formula, method, result
In_Si defect coordinated to 1 Ti and 4 Si at site 1 in plane 1 of Si/a-Ti0.50Si0.50 junction sample 10, a tunnelling model on HSE06 + SOC, common logarithm of the specific contact resistance ρc in Ω·cm² -8.15
a Σ5(310) grain boundary in Cu, "HSE06 (VASP, on a learned potential's structure, coarse mesh)", grain boundary formation energy 0.785 J/m^2